[PET-OMat-S (machine-learned potential)] CdSnSb2 in R3m: Hill shear modulus = 10.03 GPa, Hill Young's modulus EH = 27.44 GPa, c11 = 55.28 GPa, c12 = 36.25 GPa, c13 = 20.57 GPa, c33 = 50.54 GPa
[DFT-PBE] PtSi4 in P4/nbm, (101) surface, 3.6 Å film: work function = 4.4 eV
[r2SCAN+rVV10] ordered MgBr0.5Cl1.5 in No. 12, nanosheet, 2-layer: theoretical energy band gap = 6.3 eV
[LDA+U] MnAl2O4 spinel in Fd-3m: maximum spin magnetic moment on a single atom = 4.514 μB [observed: ordered moment = 3.91 μB (cubic, for Mn, 4.2 K)]